Calculations on Ag4Ge2Te5 (R-3m, #166) with r²SCAN+rVV10 yield an optical absorption per unit volume of a small spherical particle in water between 400 and 700 nm of 12 μm²/μm³ and an optical absorption per unit volume of a small spherical particle in water between 700 and 1350 nm of 4.8 μm²/μm³. Calculations on YbGa2Ge3 (Cmc2_1, #36) with DFT-r2SCAN yield an optical absorption per unit volume of a small spherical particle in water between 400 and 700 nm of 6.1 μm²/μm³ and an optical absorption per unit volume of a small spherical particle in water between 700 and 1350 nm of 2.9 μm²/μm³. Calculations on LaPdO3 (R-3c) with DFT-r2SCAN yield an optical absorption per unit volume of a small spherical particle in water between 400 and 700 nm of 25 μm²/μm³ and an optical absorption per unit volume of a small spherical particle in water between 700 and 1350 nm of 13 μm²/μm³. With DFT-r2SCAN, we obtain for La2Ru3Ge5 (Ibam, #72) an optical absorption per unit volume of a small spherical particle in water between 400 and 700 nm of 12 μm²/μm³ and an optical absorption per unit volume of a small spherical particle in water between 700 and 1350 nm of 5.1 μm²/μm³.